[DFT (PBEsol)] clean Si(100)-p(2×2) with buckled dimers, band of the rock of CH3 bonded to N (the 2nd highest in wavenumber of 3 such; one mode per cell) at the reacting site after the step SiMe3(NMe2) → SiMe3* + NMe2*, in-plane cell area of 1.2 nm² (remark: not checked against measurements; the product may have lower forms; rough, from few k-points): IR band intensity per simulation cell (sum over both field directions parallel to the surface) = 1.3 km/mol
[rev-vdW-DF2] amorphous SiO2 surface with 4.1 OH groups per nm², band of the antisymmetric Si-O stretch of O bonded to two Si (one mode per cell) at the reacting site after the step O-H* + Si(nPr)Cl3 → O-Si(nPr)Cl2* + HCl, in-plane cell area of 1.5 nm² (remark: not checked against measurements; one small patch, and a learned potential made the glass; the product may have lower forms): IR intensity per cell from the dynamic dipole normal to the surface = 210 km/mol